First-principles data

Within r2SCAN, Be on B's site next to O on N's site in BN (space group F-43m) (charge 0, atom: N with 3 B at 1.52 to 1.54 Å and 1 Be at 1.63 Å, 1.6 Å from the defect) is found to have a Bader charge of N (ground state) of -2.25 e and a change in the Bader charge of N (from the perfect crystal) of -0.06 e.